First-principles data

As measured, RbI (Fm-3m) has a band gap of 6.1 eV (rocksalt). rock-salt RbI (Fm-3m) was studied in PBE+D3, where its calculated band-gap energy equals 3.86 eV.